Simulation summary

Compound & Space group & Functional & Shear modulus (Hill average) [GPa] & Young's modulus (Hill average) [GPa] & Poisson's ratio (Hill average) & Longitudinal speed of sound in a polycrystal [km/s] & Transverse speed of sound in a polycrystal [km/s] & Elastic Debye temperature [K] \\
\hline
AsGeSc$_4$Te$_2$ & P2/m, no. 10 & PET-OMat-S (machine-learned potential) & 41.81 & 104.6 & 0.251 & 4.918 & 2.837 & 328.4 \\